ordered AgSe$_{0.75}$S$_{0.25}$ in Pm by PBEsol → density of states within about 0.4 eV of the Fermi level 0.394 states/eV per atom, highest zone-centre vibration of the computed cell 262.8 cm⁻¹
La4Ga2Si3Ge3 in C2 by BEEF-vdW → density of states within about 0.4 eV of the Fermi level 0.456 states/eV per atom
ordered ZrTiSi$_{0.25}$Ge$_{0.75}$ in I4mm by r2SCAN+SOC → density of states within about 0.4 eV of the Fermi level 0.773 states/eV per atom
BaAg$_2$As$_4$ in Fddd by PBEsol → density of states within about 0.4 eV of the Fermi level 0.109 states/eV per atom
Ba$_2$FeO$_3$ in Immm by r2SCAN+rVV10 → density of states within about 0.4 eV of the Fermi level 0.130 states/eV per atom, spin polarisation near the Fermi level 19.98 %, largest spin moment on one atom 3.461 μB
Nb$_6$CN$_2$ in P$\bar{3}$1m by MS-PBEl → density of states within about 0.4 eV of the Fermi level 0.362 states/eV per atom, energy of mixing from Nb2N and Nb2C in the P-31m structure -8.591 meV/atom
Ba$_2$In$_2$AgAuSe$_2$Te$_4$ in Amm2 by r2SCAN → density of states within about 0.4 eV of the Fermi level 0.159 states/eV per atom
rhombohedral LaNiO$_3$ by r2SCAN → density of states within about 0.4 eV of the Fermi level 0.116 states/eV per atom, spin polarisation near the Fermi level 92.80 %, largest spin moment on one atom 0.982 μB
ordered CaPdRuSi$_{0.5}$Ge$_{1.5}$ in C2 by PBEsol → density of states within about 0.4 eV of the Fermi level 0.409 states/eV per atom, shear modulus (Hill average) 63.65 GPa, Young's modulus (Hill average) 161.6 GPa, highest zone-centre vibration of the computed cell 354.9 cm⁻¹, energy of mixing from CaPdRuGe2 and CaPdRuSi2 in the I-4m2 structure -1.492 meV/atom, Poisson's ratio (Hill average) 0.269
ordered Ti$_2$BiSb$_{2.5}$As$_{0.5}$ in Amm2 by LDA → density of states within about 0.4 eV of the Fermi level 0.433 states/eV per atom, energy of mixing from Ti2BiSb3 and Ti2BiAs3 in the Fmm2 structure 12.32 meV/atom
Be$_2$SnPbSb$_4$ in I$\bar{4}$ by PBEsol+D3(BJ) → density of states within about 0.4 eV of the Fermi level 0.125 states/eV per atom
Lu$_{10}$CuAu in I4/mmm by PBEsol → density of states within about 0.4 eV of the Fermi level 1.236 states/eV per atom, shear modulus (Hill average) 30.02 GPa, Young's modulus (Hill average) 75.64 GPa, elastic constant C11 86.68 GPa, elastic constant C12 37.54 GPa, elastic constant C13 36.94 GPa